Q: What does DFT (PBE) give for a neutral O vacancy (site 6 of 6) in MgZnO2 [Amm2] (24-atom cell, from the pure elements)?
A: The defect formation energy is 5.73 eV.

Q: What does optB88-vdW give for the (11-20) face of hexagonal MoP [P-6m2] (8.1 Å thick) (remark: doubtful: it includes the strain energy of another functional's geometry)?
A: The surface energy is 2.58 J/m^2.